Simulation summary

Compound & Symmetry & System & Theory & Remark & Result \\
\hline
MnGeTe3 & R-3, rhombohedral & free-standing 2D crystal, 2 layers & DFT-r2SCAN & - & density of states within about 0.2 eV of the Fermi level 0.420 states/eV per atom; spin polarisation near the Fermi level 99.87 %; largest spin moment on one atom 4.278 μB \\
Ta3MoN4(1 1 0) & P2/m, monoclinic & 5.0 Å film & DFT-PBEsol & - & density of states within about 0.2 eV of the Fermi level 0.486 states/eV per atom \\
MgLu2TiO6(11-20) & R-3, rhombohedral & 10.9 Å film & DFT-r2SCAN & - & theoretical smallest direct gap 3.650 eV \\
Ba4CaTe5 & R-3m & (11-20) surface, 9.6 Å film & PET-OMat-S (machine-learned potential) & - & surface energy 0.45 J/m² \\
Ca5MgTe4S2 & C2/m, monoclinic & - & DFT-PBEsol & - & hole mass (harmonic mean over directions) 0.332 m_e \\
portlandite CaH2O2 & - & neutral Va_Ca defect, 45-atom cell & r2SCAN+D3(BJ) & - & net spin moment of the cell 2 μB \\
K2SCl6 & Fm-3m, cubic & neutral Cl_S defect, 36-atom cell & RS-DDH & doubtful & theoretical widest gap near the Fermi level 1.665 eV \\
Mg2Zn3Al2 & - & thin (010)-oriented layer, about 10 Å thick (on the ordered crystal's own axes), with Ag for the outermost Mg & HISS & - & theoretical band gap 0.00 eV \\